Computed values

compound  space group  system  theory  remark  result  measured
trigonal GaAlB2N4  P3m1  (11-20) face, 4.3-Å-thick slab  AM05  -  ionization energy 4.89 eV  -
cubic MgO (magnesia)  Fm-3m  (001) face, 17.0-Å-thick slab  SCAN  -  ionization energy 5.51 eV  MgO (Fm-3m): ionisation energy = 6.7 eV (MIES)
orthorhombic CoNiB  Ima2  manganese atom occupying a cobalt lattice site (Mn_Co), dopant: Mn, 12.5%  PBEsol  -  density of states within about 0.4 eV of the Fermi level 0.959 states/eV per atom; spin polarisation near the Fermi level -21.62 %; net spin moment of the cell 6.53 μB; largest spin moment on one atom 2.275 μB  -
hexagonal TaNb4N5  P-6m2  -  LDA  -  density of states within about 0.4 eV of the Fermi level 0.156 states/eV per atom  -
hexagonal Na3Sb  P63/mmc  (0001) surface, 4.8 Å film  r2SCAN  -  electron affinity 1.81 eV  Na3Sb (hexagonal, P63/mmc): electron affinity = 2.5 eV (n-type)
trigonal Ti3CN2  P-3m1  -  PET-MAD-S 1.6 (machine-learned potential)  -  bulk modulus 252 GPa  -
monoclinic Al2Ga2CO4  Cc  -  r2SCAN  doubtful: it includes the strain energy of another functional's geometry  energy of mixing from Al4CO4 and Ga4CO4 in the Cmc21 structure -16.48 meV/atom  -
rhombohedral Y2InAlO6  R3  -  LDA  doubtful  hole mass (harmonic mean over directions) 2.102 m_e  -